Crystal; Space group; Theory; Result
Ca1 Fe1 Ge2 Ru1; I4̄m2; r2SCAN; "interband ε_2 at 3 eV 15; interband ε_2 at 5 eV 7.1"
Al1 Cu1; P2₁/m; r2SCAN; "interband ε_2 at 3 eV 19; interband ε_2 at 5 eV 6.1"
PaRuB4; Cmmm; r2SCAN; "interband ε_2 at 0.5 eV 46; interband ε_2 at 0.75 eV 35; interband ε_2 at 1 eV 25; interband ε_2 at 1.25 eV 25; interband ε_2 at 1.5 eV 19; interband ε_2 at 2 eV 17"
La1 Rh1 Zn1; P6̄2m; r2SCAN; "interband ε_2 at 3 eV 14; interband ε_2 at 5 eV 8.0"